Simulation summary

Compound  System  Method  Remark  Formation energy at the electrode's Fermi level (against N2 molecules) [eV]
an N vacancy in a stack of amorphous HfO2 between TiN(001) electrodes with 5.2 more O per nm²  4.3 Å inside the electrode from interface 1, at a site bonded to 6 Ti, 8.6×10¹³ per cm²  r2SCAN  one site in one model; includes another atom's leaving its site; includes a wider rearrangement of the stack; not checked against measurements  2.39
nitrogen vacancy in a stack of (010)-oriented monoclinic ZrO2 between two TiN(001) electrodes  in the electrode's outer plane at interface 1, at a site bonded to 5 Ti, 9.2×10¹³ per cm²  HSE06  one site in one model; not checked against measurements  2.57